formula, case, method, remark, result
clean (100) surface of TiN, "one impact of a neutral 15 eV Ar atom, normal incidence, aimed at a point 0.1 Å from the middle of the widest gap between the top atoms, trajectory passing 1.40 Å and 1.58 Å from two topmost N atoms, slab at 0 K", r²SCAN molecular dynamics, "not checked against measurements; one trajectory, not a mean", kinetic energy of the reflected Ar 4.09 eV; share of its energy that the reflected Ar keeps 27.2 %; exit angle of the reflected Ar (from the normal) 1 degrees; scattering angle of the reflected Ar (from its incident direction) 179 degrees
bare Mo(110), "one impact of a neutral 75 eV Ar atom, incident along the normal, aimed at a point 0.1 Å from the middle of the widest gap between the top atoms, on a line that passes 1.56 Å from Mo at the top and 1.72 Å from Mo at the top, slab at 0 K", r²SCAN molecular dynamics, "one trajectory, not a mean", kinetic energy of the reflected Ar 2.27 eV; share of its energy that the reflected Ar keeps 3.0 %; exit angle of the reflected Ar (from the normal) 15 degrees; scattering angle of the reflected Ar (from its incident direction) 165 degrees
clean Cu(110), "one impact of a neutral 25 eV Ar atom, perpendicular impact, aimed 1.25 Å laterally from a surface Cu atom at the very top and 1.01 Å from a deeper Cu atom 1.1 Å beneath the top, 0 K slab", r²SCAN molecular dynamics, "one trajectory, not a mean", kinetic energy of the reflected Ar 3.19 eV; share of its energy that the reflected Ar keeps 12.7 %; exit angle of the reflected Ar (from the normal) 10 degrees; scattering angle of the reflected Ar (from its incident direction) 170 degrees
initially clean buckled-dimer Si(100)-p(2×2) with 10.2 Cl atoms added per nm², "one impact of a neutral 35 eV Ar atom, 0° incidence (along the normal), aimed 0.1 Å from the top Si atom, passing an Cl 1.0 Å above the top at 1.85 Å and an Si at the top at 0.10 Å, slab temperature 0 K", r²SCAN molecular dynamics, "not checked against measurements; one trajectory, not a mean", kinetic energy of the reflected Ar 1.15 eV; share of its energy that the reflected Ar keeps 3.3 %; exit angle of the reflected Ar (from the normal) 26 degrees; scattering angle of the reflected Ar (from its incident direction) 154 degrees; kinetic energy of the SiCl2 ejected from the front 2.21 eV; exit angle of the SiCl2 ejected from the front (from the normal) 15 degrees
monolayer MoS2, "one impact of a neutral 50 eV Ar atom, projectile launched 55° from the normal, aimed to miss one top-layer sulfur atom by 1.18 Å and another by 1.53 Å, 0 K substrate", r²SCAN molecular dynamics, "not checked against measurements; one trajectory, not a mean", kinetic energy of the reflected Ar 30.65 eV; share of its energy that the reflected Ar keeps 61.3 %; exit angle of the reflected Ar (from the normal) 58 degrees; scattering angle of the reflected Ar (from its incident direction) 67 degrees
reconstructed F-terminated amorphous SiO2, "one impact of a neutral 35 eV Ar atom, incident along the surface normal, aim point 0.1 Å from the topmost Si, trajectory 0.89 Å from F (0.8 Å above the top) and 0.10 Å from Si (0.4 Å below the top), T = 0 K", r²SCAN molecular dynamics, "not checked against measurements; one trajectory, not a mean; a learned potential made the glass", kinetic energy of the reflected Ar 3.99 eV; share of its energy that the reflected Ar keeps 11.4 %; exit angle of the reflected Ar (from the normal) 63 degrees; scattering angle of the reflected Ar (from its incident direction) 117 degrees
isolated graphene monolayer, "one impact of a neutral 25 eV Ar atom, incident along the normal, aimed at a point 0.1 Å from the highest C atom, on a line that passes 0.10 Å from C at the top and 1.36 Å from C at the top, slab at 0 K", r²SCAN molecular dynamics, "not checked against measurements; one trajectory, not a mean", kinetic energy of the reflected Ar 1.48 eV; share of its energy that the reflected Ar keeps 5.9 %; exit angle of the reflected Ar (from the normal) 0 degrees; scattering angle of the reflected Ar (from its incident direction) 180 degrees